crystal & symmetry & system & functional & adsorption energy of NH$_{3}$ at a cation site [eV] \\
\hline
Mo1 O6 V3(1 1 1) & No. 206 & on: cation & r²SCAN+U & -1.36 \\